DFT results

With DFT-HSE06, we obtain for neutral cadmium on the tellurium site (Cd_Te) in ordered CdSe0.5Te0.5 (P3m1) (supercell size: 36 atoms) a calculated widest band gap in the vicinity of the Fermi level of 0.979 eV and a calculated energy gap between occupied and unoccupied states of 0.292 eV.
Calculations on thallium-site mercury (Hg_Tl) in TlBr (P63/mmc) (1 in every 18 substituted) with HSE06+SOC yield a calculated widest band gap in the vicinity of the Fermi level of 1.053 eV, a calculated energy gap between occupied and unoccupied states of 0.936 eV, a net spin magnetisation per cell of 0.995 Bohr magnetons, a largest atomic spin magnetic moment of 0.392 Bohr magnetons and a largest orbital moment magnitude on any atom of 0.002 Bohr magnetons. Experiment gives undoped TlBr (Pm-3m) a band gap of 2.7 eV.
With r2SCAN+SOC, we obtain for arsenic-site antimony (Sb_As) (site 1 of 2) in ordered Ga0.5Al0.5P0.25As0.75 (Pmm2) (1 in every 12 substituted) a calculated widest band gap in the vicinity of the Fermi level of 1.311 eV and a calculated energy gap between occupied and unoccupied states of 1.311 eV.
Calculations on nickel-site copper (Cu_Ni) in NiSnO3 (R3c) (1 in every 8 substituted) with HSE12s (remark: doubtful) yield a calculated widest band gap in the vicinity of the Fermi level of 3.118 eV.
With DFT-HSE06, we obtain for SnS2 (I41/amd) a calculated widest band gap in the vicinity of the Fermi level of 2.150 eV and a calculated energy gap between occupied and unoccupied states of 2.150 eV. When SnS2 (hexagonal, P-3m1) is measured, the band gap is 2.22 eV (300 K).
With r2SCAN+D3(BJ), we obtain for GaAl2P3 (P3m1) a calculated widest band gap in the vicinity of the Fermi level of 1.941 eV and a calculated energy gap between occupied and unoccupied states of 1.941 eV.
Calculations on gallium-site tin (Sn_Ga) (site 5 of 5) in Ga5Al2Sb7 (Cm) (1 in every 15 substituted) with DFT-HSE06 yield a calculated widest band gap in the vicinity of the Fermi level of 0.611 eV and a calculated energy gap between occupied and unoccupied states of 0.000 eV.
With DFT-HSE06, we obtain for magnesium-site indium (In_Mg) (site 4 of 4) in ordered MgSe0.5Te0.5 (Cm) (1 in every 16 substituted) a calculated widest band gap in the vicinity of the Fermi level of 1.577 eV, a calculated energy gap between occupied and unoccupied states of 0.455 eV, a net spin magnetisation per cell of 1 Bohr magnetons and a largest atomic spin magnetic moment of 0.256 Bohr magnetons.
Calculations on Mn substituting for Ru in Mg2RuH4 (Cmcm) (1 in 8) with revPBE0 yield a calculated widest band gap in the vicinity of the Fermi level of 2.381 eV, a calculated energy gap between occupied and unoccupied states of 2.381 eV, a net spin magnetisation per cell of 1 Bohr magnetons and a largest atomic spin magnetic moment of 0.936 Bohr magnetons.
With BLYP, we obtain for a neutral phosphorus monovacancy (V_P) in ordered InP0.5As0.5 (P3m1) (supercell size: 36 atoms) (remark: doubtful) a calculated widest band gap in the vicinity of the Fermi level of 0.281 eV.
Calculations on BaLu2O4 (I41/amd) with DFT-HSE06 yield a calculated widest band gap in the vicinity of the Fermi level of 4.435 eV and a calculated energy gap between occupied and unoccupied states of 4.435 eV.
With GW (G0W0 from r2SCAN), we obtain for a neutral sulfur monovacancy (V_S) (next to 1 Hg and 3 Zn) in ordered Hg0.5Zn0.5S (R3m) (supercell size: 28 atoms) a calculated widest band gap in the vicinity of the Fermi level of 1.634 eV and a calculated energy gap between occupied and unoccupied states of 1.634 eV.
With HISS, we obtain for CsNaHgTe2 (C2/m) a calculated widest band gap in the vicinity of the Fermi level of 2.773 eV and a calculated energy gap between occupied and unoccupied states of 2.773 eV.
With DFT-HSE06, we obtain for a neutral cesium monovacancy (V_Cs) in ordered Cs0.5Rb0.5CaBi (P4mm) (supercell size: 24 atoms) a calculated widest band gap in the vicinity of the Fermi level of 1.226 eV and a largest atomic spin magnetic moment of 0.298 Bohr magnetons.
Calculations on P substituting for Al in AgAlO2 (Pna21) (1 in 8) with DFT-PBEsol yield a calculated widest band gap in the vicinity of the Fermi level of 0.567 eV and a calculated energy gap between occupied and unoccupied states of 0.000 eV. In the lab, undoped AgAlO2 (orthorhombic β, Pna21) shows a band gap of 2.95 eV.
With r2SCAN+rVV10, we obtain for selenium-site sulfur (S_Se) in BeSe (P-3m1) (1 in every 18 substituted) a calculated widest band gap in the vicinity of the Fermi level of 3.408 eV and a calculated energy gap between occupied and unoccupied states of 3.408 eV. When undoped BeSe (F-43m) is measured, the band gap is 4.0 eV.